{"compound": "rhombohedral Ba3Mg3AsP2H3", "space_group": "R3, rhombohedral", "method": "DFT-PBEsol", "lowest optical phonon at the zone centre (negative if imaginary) [cm⁻¹]": 72.98}
{"compound": "monoclinic K2PbI4", "space_group": "C2/m, monoclinic", "system": "on the lattice of Rb2PbI4", "method": "DFT-r2SCAN", "lowest optical phonon at the zone centre (negative if imaginary) [cm⁻¹]": 32.19}
{"compound": "monoclinic Sc2Ge2Se7", "space_group": "C2/m, monoclinic", "method": "MACE-MPA-0 (machine-learned potential)", "lowest optical phonon at the zone centre (negative if imaginary) [cm⁻¹]": -122.1}
{"compound": "rhombohedral Sn2ZrSe6", "space_group": "R-3, rhombohedral", "method": "vdW-DF2", "lowest optical phonon at the zone centre (negative if imaginary) [cm⁻¹]": -39.78}
{"compound": "tetragonal ScB4N5", "space_group": "I-4m2, tetragonal", "system": "on the lattice of AlB4N5", "method": "DFT-PBEsol", "lowest optical phonon at the zone centre (negative if imaginary) [cm⁻¹]": -103.8}
{"compound": "hexagonal BaPdO3", "space_group": "P6_3mc, hexagonal", "method": "DFT-PBEsol", "lowest optical phonon at the zone centre (negative if imaginary) [cm⁻¹]": 82.89}
{"compound": "LuH2Cl", "space_group": "R-3m", "system": "on the lattice of LuH2Br", "method": "HSE06+D3(BJ)", "lowest optical phonon at the zone centre (negative if imaginary) [cm⁻¹]": 50.40}
{"compound": "tetragonal Cu2AgZn", "space_group": "P4/mmm, tetragonal", "method": "PET-OMat-S (machine-learned potential)", "lowest optical phonon at the zone centre (negative if imaginary) [cm⁻¹]": 104.1}